| formula | space group | functional | hole mass (at 4° from a) [m_e] | hole mass (at 11° from c) [m_e] |
|---|---|---|---|---|
| C12H12N2O3 | P-1 | r²SCAN+rVV10 | 3.9 | 29 |